HfO₂ with the monoclinic P21/c structure and dual cation substitution by Y (3.12%) and Nb (3.12%), cell and ions relaxed to zero stress, single Hf₃₀YNbO₆₄ SQS cell
functional: r²SCAN+rVV10
average Born effective charge of Y: 3.95 e
average Born effective charge of Hf: 5.15 e
average Born effective charge of Nb: 6.12 e
average Born effective charge of O: -2.57 e

charge-compensated Y-doped tetragonal ZrO₂ (P42/nmc) with Y on 6.25% of cation sites and vacancies on 1.56% of O sites, in-plane cell vectors of the polar phase's (111) plane scaled by -3% biaxial strain, own orientation of lowest energy, one special quasi-random Zr₃₀Y₂O₆₃ cell
functional: r²SCAN+rVV10
remark: the tetragonal cell is distorted, and is tetragonal only on average
average Born effective charge of Y: 4.00 e
average Born effective charge of Zr: 5.36 e
average Born effective charge of O: -2.68 e

ZrO₂ with the monoclinic P21/c structure and dual cation substitution by Y (3.12%) and Ta (3.12%), cell and ions relaxed to zero stress, single Zr₃₀YTaO₆₄ SQS cell
functional: r²SCAN+rVV10
average Born effective charge of Y: 3.98 e
average Born effective charge of Zr: 5.30 e
average Born effective charge of Ta: 6.29 e
average Born effective charge of O: -2.65 e

monoclinic (P21/c) Hf0.5Zr0.5O2 with Y on 12.5% of the cation sites, Ce on 6.25% of the cation sites and compensating vacancies on 3.12% of the O sites, stress-free, one quasi-random Hf13Zr13Y4Ce2O62 cell
functional: r²SCAN+rVV10
remark: the monoclinic phase is strongly distorted
average Born effective charge of Y: 3.94 e
average Born effective charge of Hf: 5.13 e
average Born effective charge of Zr: 5.20 e
average Born effective charge of Ce: 5.21 e
average Born effective charge of O: -2.59 e

polar orthorhombic (space group No. 29) ZrO₂ co-substituted with Y (6.25% of cation sites) and Ga (6.25% of cation sites) plus compensating O-site vacancies (3.12% of O sites), cell and ions relaxed to zero stress, single Zr₂₈Y₂Ga₂O₆₂ SQS cell
functional: r²SCAN+rVV10
average Born effective charge of Y: 4.00 e
average Born effective charge of Zr: 5.30 e
average Born effective charge of Ga: 3.48 e
average Born effective charge of O: -2.64 e

Y-doped polar orthorhombic HfO₂ (Pca2₁) with Y on 6.25% of cation sites and charge-compensating vacancies on 1.56% of O sites, (001) growth plane, +1% biaxial strain, disorder represented by a single quasi-random Hf₃₀Y₂O₆₃ supercell
functional: r²SCAN+rVV10
average Born effective charge of Y: 3.95 e
average Born effective charge of Hf: 5.16 e
average Born effective charge of O: -2.58 e

monoclinic (P21/c) ZrO2 with Y on 12.5% of the cation sites and F on 6.25% of the anion sites, stress-free, one quasi-random Zr28Y4O60F4 cell
functional: r²SCAN+rVV10
average Born effective charge of Y: 3.94 e
average Born effective charge of Zr: 5.22 e
average Born effective charge of O: -2.60 e
average Born effective charge of F: -1.52 e

polar orthorhombic (Pca21) Hf0.5Zr0.5O2 with Y on 6.25% of the cation sites and F on 3.12% of the anion sites, stress-free, one quasi-random Hf15Zr15Y2O62F2 cell
functional: r²SCAN+rVV10
average Born effective charge of Y: 3.97 e
average Born effective charge of Hf: 5.22 e
average Born effective charge of Zr: 5.29 e
average Born effective charge of O: -2.62 e
average Born effective charge of F: -1.56 e

monoclinic (P21/c) HfO2 with Y on 12.5% of the cation sites and compensating vacancies on 3.12% of the O sites, with the dopants clustered on neighbouring sites, variable-cell relaxation to zero stress, Hf₂₈Y₄O₆₂ supercell
functional: r²SCAN+rVV10
average Born effective charge of Y: 3.86 e
average Born effective charge of Hf: 5.06 e
average Born effective charge of O: -2.54 e

polar orthorhombic (space group No. 29) Hf₀.₅Zr₀.₅O₂ with Y on 6.25% of cation sites, compensating V_O on 1.56% and uncompensated V_O on 1.56% of O sites, cell and ions relaxed to zero stress, single Hf₁₅Zr₁₅Y₂O₆₂ SQS cell
functional: r²SCAN+rVV10
average Born effective charge of Y: 4.05 e
average Born effective charge of Hf: 5.24 e
average Born effective charge of Zr: 5.16 e
average Born effective charge of O: -2.65 e

polar orthorhombic (space group No. 29) ZrO₂ co-substituted with Y (12.5% of cation sites) and Ce (6.25% of cation sites) plus compensating O-site vacancies (3.12% of O sites), cell and ions relaxed to zero stress, single Zr₂₆Y₄Ce₂O₆₂ SQS cell
functional: r²SCAN+rVV10
remark: the polar phase is strongly distorted
average Born effective charge of Y: 3.99 e
average Born effective charge of Zr: 5.35 e
average Born effective charge of Ce: 5.27 e
average Born effective charge of O: -2.67 e

monoclinic (P21/c) HfO2 with Y on 6.25% of the cation sites and compensating vacancies on 1.56% of the O sites, stress-free, one quasi-random Hf30Y2O63 cell
functional: r²SCAN+rVV10
average Born effective charge of Y: 3.91 e
average Born effective charge of Hf: 5.10 e
average Born effective charge of O: -2.55 e

polar orthorhombic (Pca21) HfO2 with Y on 12.5% of the cation sites, Si on 6.25% of the cation sites and compensating vacancies on 3.12% of the O sites, stress-free, one quasi-random Hf26Y4Si2O62 cell
functional: r²SCAN+rVV10
remark: the polar phase is strongly distorted
average Born effective charge of Y: 3.96 e
average Born effective charge of Hf: 5.12 e
average Born effective charge of Si: 3.68 e
average Born effective charge of O: -2.52 e

charge-compensated Y-doped tetragonal HfO₂ (P42/nmc) with Y on 18.8% of cation sites and vacancies on 4.69% of O sites, cell and ions relaxed to zero stress, single Hf₂₆Y₆O₆₁ SQS cell
functional: r²SCAN+rVV10
remark: the tetragonal cell is distorted, and is tetragonal only on average; nearer to cubic than to tetragonal
average Born effective charge of Y: 3.94 e
average Born effective charge of Hf: 5.19 e
average Born effective charge of O: -2.60 e

polar orthorhombic (space group No. 29) ZrO₂ co-substituted with Y (6.25% of cation sites) and Gd (6.25% of cation sites) plus compensating O-site vacancies (3.12% of O sites), cell and ions relaxed to zero stress, single Zr₂₈Y₂Gd₂O₆₂ SQS cell
functional: r²SCAN+rVV10
remark: a more distorted form of the stress-free polar phase is lower
average Born effective charge of Y: 3.99 e
average Born effective charge of Zr: 5.29 e
average Born effective charge of Gd: 4.05 e
average Born effective charge of O: -2.65 e

Hf₀.₅Zr₀.₅O₂ in the monoclinic P21/c phase with cation-site fractions of 6.25% Y and 6.25% Gd and a compensating O-site vacancy fraction of 3.12%, cell and ions relaxed to zero stress, single Hf₁₄Zr₁₄Y₂Gd₂O₆₂ SQS cell
functional: r²SCAN+rVV10
average Born effective charge of Y: 3.89 e
average Born effective charge of Hf: 5.12 e
average Born effective charge of Zr: 5.18 e
average Born effective charge of Gd: 4.03 e
average Born effective charge of O: -2.58 e